Computed values

## V-Mo compound VMo₁₁ in Immm
DFT (r2SCAN) results
Re εr at 633 nm wavelength: -0.77
Im(ε) at 633 nm: 31

## La-Rh-Sn compound LaRhSn in Pnma
DFT (r2SCAN) results
Re εr at 633 nm wavelength: 2.6
Im(ε) at 633 nm: 15

## Ca2NiZn3Ge4 in P-4m2
DFT (r2SCAN) results
Re εr at 633 nm wavelength: 0.73
Im(ε) at 633 nm: 14

## Sc-Hf-Ni compound ScHf₃Ni₁₂ in P4/mmm
DFT (r2SCAN) results
Re εr at 633 nm wavelength: 10
Im(ε) at 633 nm: 44